{"formula": "BeMoZr4Si2", "sg": "I4/mcm", "xc": "DFT (r2SCAN)", "bulk modulus K [GPa]": 142}
{"formula": "Ta2NaKO6", "sg": "Fm-3m", "xc": "DFT (r2SCAN)", "bulk modulus K [GPa]": 211}
{"formula": "Pt3MnMg2", "sg": "P4/mmm", "xc": "DFT (r2SCAN)", "bulk modulus K [GPa]": 149}
{"formula": "PbFCl-type ZrOS", "xc": "DFT (r2SCAN)", "bulk modulus K [GPa]": 179}
{"formula": "AlZnAu2La2", "sg": "Pmc2_1", "case": "spin-restricted", "xc": "DFT (r2SCAN)", "bulk modulus K [GPa]": 73}
{"formula": "UO2Cl2", "sg": "Pnma", "xc": "r2SCAN+rVV10", "bulk modulus K [GPa]": 33}
{"formula": "MoDyB3", "sg": "P2_1/m", "xc": "DFT-PBE", "bulk modulus K [GPa]": 199}
{"formula": "Pd2RhTe2", "sg": "Cmcm", "case": "no spin", "xc": "DFT (r2SCAN)", "bulk modulus K [GPa]": 125}
{"formula": "W4Ta2GeB", "sg": "Pmmm", "xc": "DFT (r2SCAN)", "bulk modulus K [GPa]": 264}
{"formula": "LiLa2AsO6", "sg": "R-3", "xc": "DFT (r2SCAN)", "bulk modulus K [GPa]": 128}
{"formula": "ReW2TaB4", "sg": "Pmm2", "xc": "DFT (r2SCAN)", "bulk modulus K [GPa]": 343}
{"formula": "tetragonal PtS", "case": "spin-restricted", "xc": "DFT (r2SCAN)", "bulk modulus K [GPa]": 144}
{"formula": "FeGe3O8H", "sg": "Pm", "xc": "DFT (r2SCAN)", "bulk modulus K [GPa]": 210}
{"formula": "Al5NiTi3", "sg": "Imma", "xc": "DFT (r2SCAN)", "bulk modulus K [GPa]": 129}
{"formula": "BaSi7P10", "sg": "P1", "xc": "DFT (r2SCAN)", "bulk modulus K [GPa]": 59}
{"formula": "Bi3NF6", "sg": "Pbcm", "xc": "r2SCAN+rVV10", "bulk modulus K [GPa]": 71}
{"formula": "ErB3O6", "sg": "R3", "xc": "DFT-PBE", "bulk modulus K [GPa]": 164}
{"formula": "NiTa4P", "sg": "P4/mcc", "xc": "DFT (r2SCAN)", "bulk modulus K [GPa]": 235}
{"formula": "Ir7Ho2", "sg": "R-3m", "xc": "DFT-PBE", "bulk modulus K [GPa]": 222}
{"formula": "Al3FeO6", "sg": "R3", "xc": "r2SCAN+U", "bulk modulus K [GPa]": 244}
{"formula": "SrPtZn2", "sg": "Cmcm", "xc": "DFT (r2SCAN)", "bulk modulus K [GPa]": 51}
{"formula": "Au4Y", "sg": "I4/m", "xc": "DFT (r2SCAN)", "bulk modulus K [GPa]": 124}
{"formula": "Ti3Zr3B2S4", "sg": "P-6m2", "xc": "DFT (r2SCAN)", "bulk modulus K [GPa]": 149}
{"formula": "Ga6Ni3Co2", "sg": "P4/mmm", "xc": "DFT (r2SCAN)", "bulk modulus K [GPa]": 156}